DFT results

* Ag in Fm-3m: PBE+D3(BJ) bulk elastic modulus 112 GPa [experiment: bulk modulus 105 GPa (adiabatic)]
* cubic Pd in Fm-3m: r²SCAN bulk elastic modulus 189 GPa [experiment: bulk modulus 195 GPa (corrected for zero-point effects)]
* Rh in Fm-3m: GGA-PBEsol bulk elastic modulus 297 GPa [experiment: bulk modulus 267 GPa (polycrystal, 298 K)]
* ZnAl2P2I2 in P1: PET-MAD-S 1.6 (machine-learned potential) bulk elastic modulus 25 GPa
* RuSbAs in Pmn21: PET-OMat-S (machine-learned potential) bulk elastic modulus 127 GPa
* monoclinic Hf4S5Se2Te in Cm: PET-OMat-S (machine-learned potential) bulk elastic modulus 42 GPa
* monoclinic Co2Pd2GeSi3 in Pm: PET-OMat-S (machine-learned potential) bulk elastic modulus 159 GPa
* orthorhombic SrPbTi2O6 in Pmm2: SevenNet-0 (machine-learned potential) (remark: doubtful: it relaxed to a cell whose proportions differ from the given one's by over 8%) bulk elastic modulus 55 GPa
* trigonal Ti4BNS2 in P-3m1: PET-OMat-S (machine-learned potential) bulk elastic modulus 162 GPa
* monoclinic Cd6SSe2Te3 in C2/m: PET-OMat-S (machine-learned potential) bulk elastic modulus 52 GPa
* hexagonal Sb in P6/mmm: PET-OMAD-S (machine-learned potential) bulk elastic modulus 65 GPa [experiment: Sb (R-3m): bulk modulus 41.1 GPa (298 K)]
* orthorhombic AgTlTe in Pnma: MACE-MPA-0 (machine-learned potential) bulk elastic modulus 31 GPa
* orthorhombic CsCdClI2 in Pmmm: GGA-PBE bulk elastic modulus 18 GPa
* 1T-HfS2 in P-3m1: rev-vdW-DF2 bulk elastic modulus 39 GPa [experiment: bulk modulus 31.9 GPa]
* orthorhombic AuAgSn2 in Imm2: PET-OMat-S (machine-learned potential) bulk elastic modulus 64 GPa
* orthorhombic Bi2Ga2Al2Se9 in Pbam: MACE-MPA-0 (machine-learned potential) bulk elastic modulus 26 GPa
* wurtzite AlSb: r2SCAN+D3(BJ)-ATM+SOC bulk elastic modulus 57 GPa [experiment: AlSb (F-43m): bulk modulus 59.4 GPa (300 K)]
* trigonal MgCdCoO3 in P3m1: MACE-MPA-0 (machine-learned potential) bulk elastic modulus 106 GPa
* hexagonal WRuCo6 in P-6m2: MACE-MPA-0 (machine-learned potential) bulk elastic modulus 242 GPa
* TaNbN in P4/nmm: SevenNet-0 (machine-learned potential) bulk elastic modulus 168 GPa
* orthorhombic Fe2CoPt in Pmmm: EAM (force field) bulk elastic modulus 170 GPa
* monoclinic ordered Sc2Se1.5Te1.5 in P2/m: PET-OMAD-S+D3(BJ) (machine-learned potential) bulk elastic modulus 43 GPa
* zinc-blende Si0.5Ge0.5 in F-43m: r²SCAN bulk elastic modulus 85 GPa
* trigonal Ba2SrSn3O9 in P-3m1: rigid-ion Morse (force field) bulk elastic modulus 154 GPa
* cubic YTiO3 in Pm-3m: MACE-MPA-0 (machine-learned potential) bulk elastic modulus 214 GPa [experiment: YTiO3 (GdFeO3-type perovskite, Pnma): bulk modulus 163 GPa (isothermal, from high-pressure compression)]
* trigonal TiSiC2 in P3m1: GGA-PBEsol bulk elastic modulus 192 GPa
* rhombohedral HfSi6C7 in R3m: SevenNet-0+D3(BJ) (machine-learned potential) bulk elastic modulus 221 GPa
* hexagonal GaN: GFN1-xTB (tight binding) bulk elastic modulus 98 GPa [experiment: bulk modulus 187 GPa (wurtzite, high-pressure X-ray diffraction)]
* rhombohedral InPO3 in R3m: rev-vdW-DF2 bulk elastic modulus 87 GPa
* GaAlBSb3 in C2221: MACE-MPA-0 (machine-learned potential) bulk elastic modulus 59 GPa
* monoclinic Hf2TaCN2 in Pm: PET-MAD-S 1.6 (machine-learned potential) bulk elastic modulus 237 GPa
* tetragonal NiW in P4/mmm: DFT-LDA bulk elastic modulus 305 GPa